Computed values

We ran r2SCAN on an In atom (bonded to 6 O; 3.79 Å from the defect) at an O vacancy with one H 2.9 Å away (charge -1; as H on metal; the missing O was bonded to 2 In, 1 Ga and 1 Zn; the metals nearest to the vacant site are In at 1.4 Å, Ga at 1.7 Å, In at 2.5 Å, Zn at 2.5 Å and In at 3.6 Å) in amorphous In-Ga-Zn-O (In:Ga:Zn = 3:1:1) (remark: such values missed their lab check, which had only other elements; a learned potential made the glass; metals trap two of the electrons, and in HSE06 such forms are almost never as stable as charge +1; the sign means little, as η is near 1) and found that its C_Q(¹¹⁵In) is -99 MHz and its EFG asymmetry parameter η is 0.91.
When an In atom (bonded to 6 O and 1 H; to 6 O without the defect; 1.96 Å from the defect) at interstitial H (charge -1; as H on metal; nearest metals In at 1.7 Å, In at 2.0 Å, In at 3.1 Å, In at 3.5 Å and Ga at 3.7 Å) in amorphous In-Ga-Zn-O (In:Ga:Zn = 10:1:1) is calculated with LAK on r²SCAN geometries (remark: such values missed their lab check, which had only other elements; a learned potential made the glass; usually not the lowest form at this charge), the C_Q(¹¹⁵In) is 141 MHz.
When an In atom (bonded to 6 O; 3.03 Å from the defect) at an O vacancy holding one H (charge -1; as H on metal; the missing O was bonded to 1 In and 2 Ga; nearest metals Ga at 1.8 Å, Ga at 2.0 Å, In at 2.4 Å, Ga at 2.8 Å and In at 3.1 Å) in amorphous In-Ga oxide (In:Ga = 2:1) is calculated with HSE06 on r²SCAN geometries (remark: such values missed their lab check, which had only other elements; a learned potential made the glass; it may ionize in a larger cell; metals trap two of the electrons, and in HSE06 such forms are almost never as stable as charge +1), the C_Q(¹¹⁵In) is -160 MHz.
When an In atom (bonded to 5 O at 2.06 to 2.17 Å) in amorphous In-Zn-O with In:Zn = 2:1 (quenched sample no. 4, free of defects) is calculated with LAK on r²SCAN geometries (remark: such values missed their lab check, which had only other elements; a learned potential made the glass), the C_Q(¹¹⁵In) is -142 MHz.
We ran LAK on r²SCAN geometries on an In atom (bonded to 5 O at 2.06 to 2.20 Å) (the higher in coupling of 2 such) in amorphous In-Ga-Zn-O (In:Ga:Zn = 3:2:1) (quenched sample no. 8, free of defects) (remark: such values missed their lab check, which had only other elements; a learned potential made the glass) and found that its C_Q(¹¹⁵In) is 279 MHz.
We ran r²SCAN with semicore states on an In atom (bonded to 5 O at 2.05 to 2.11 Å) in amorphous In-Ga-Zn-O (In:Ga:Zn = 2:3:1) (quenched sample no. 6, free of defects) (remark: such values missed their lab check, which had only other elements; a learned potential made the glass) and found that its C_Q(¹¹⁵In) is 225 MHz.
We ran LAK on r²SCAN geometries on an In atom (bonded to 5 O; to 6 O without the defect; 2.48 Å from the defect) at an O vacancy (charge +2; the missing O was bonded to 4 In; nearest metals In at 2.5 Å, In at 2.5 Å, In at 2.5 Å, In at 2.7 Å and In at 3.5 Å) in amorphous In2O3 (remark: such values missed their lab check, which had only other elements; a learned potential made the glass) and found that its C_Q(¹¹⁵In) is 238 MHz.
We ran LAK on r²SCAN geometries on an In atom (bonded to 6 O and 1 H; to 6 O without the defect; 2.14 Å from the defect) at an O vacancy holding one H (charge +1; as H on metal; the missing O was bonded to 3 In and 1 Ga; nearest metals In at 2.1 Å, Ga at 2.2 Å, In at 2.2 Å, In at 2.5 Å and In at 3.4 Å) in amorphous In-Ga-O with In:Ga = 3:1 (remark: such values missed their lab check, which had only other elements; a learned potential made the glass) and found that its C_Q(¹¹⁵In) is 121 MHz.
When an In atom (bonded to 5 O; 2.69 Å from the defect) at an O vacancy holding two H (charge +2; as one H on metal and a hydroxyl; the missing O was bonded to 2 In and 1 Zn; nearest metals Zn at 1.9 Å, In at 2.3 Å, In at 2.5 Å, Zn at 2.7 Å and In at 3.4 Å) in amorphous In-Zn-O with In:Zn = 5:1 is calculated with LAK on r²SCAN geometries (remark: such values missed their lab check, which had only other elements; a learned potential made the glass), the C_Q(¹¹⁵In) is 294 MHz.
We ran HSE06 on r²SCAN geometries on an In atom (with a share of the trapped electrons; neighbours O at 2.11, 2.14, 2.28, 2.29 and 2.47 Å; nearest metal Ga at 2.69 Å; 2.0 Å from the defect) at an O vacancy holding one H (charge -1; as H on metal; the missing O was bonded to 3 In and 1 Ga; nearest metals Ga at 1.7 Å, In at 2.0 Å, In at 2.4 Å, In at 2.7 Å and In at 2.9 Å) in amorphous In-Ga-O with In:Ga = 1:1 (remark: such values missed their lab check, which had only other elements; a learned potential made the glass; the structure isn't a minimum in HSE06; it may ionize in a larger cell; metals trap two of the electrons, and in HSE06 such forms are almost never as stable as charge +1) and found that its C_Q(¹¹⁵In) is 321 MHz and its EFG asymmetry parameter η is 0.58.
When an In atom (bonded to 5 O at 2.10 to 2.26 Å) in amorphous In-Ga oxide (In:Ga = 1:2) (defect-free, quenched sample 6) is calculated with LAK on r²SCAN geometries (remark: such values missed their lab check, which had only other elements; a learned potential made the glass; the sign means little, as η is near 1), the C_Q(¹¹⁵In) is -221 MHz.
When an In atom (bonded to 6 O; 2.68 Å from the defect) at interstitial H (charge +1; as a hydroxyl; nearest metals In at 2.7 Å, Zn at 2.7 Å, Zn at 2.8 Å, In at 2.8 Å and In at 2.9 Å) in amorphous In-Ga-Zn-O (In:Ga:Zn = 4:1:1) is calculated with LAK on r²SCAN geometries (remark: such values missed their lab check, which had only other elements; a learned potential made the glass), the C_Q(¹¹⁵In) is -160 MHz.